Computed values

gaseous Sb(OMe) (name: methoxoantimony) was studied in ωB97X-D3(BJ), where its distance between Sb and O equals 1.955 Å.